Calculated properties

Task: estimate the r²SCAN ΔSCF on r²SCAN+rVV10 geometries result for a surface Hf atom (bonded to 4 F and 4 O; 2.2 Å below the adsorbate-free surface's top heavy atom) beside intact adsorbed SiH2(NHtBu)2 on fluorinated monoclinic HfO2(-111), with 18.3 F per nm² (coverage 0.76 per nm²) (remark: its lab check passed, but had no case like this; the surface is metastable, as it has a lower form; its calibration, in a metal, may not carry over; a bond of the surface opens; less sure, as electrons probably drifted into a level that the hole pulls down; less sure for a transition metal in a compound).
Answer: Hf 4f7/2 BE (vs. E_vac of the adsorbate-free surface, one-point calibration to experiment) 24.70 eV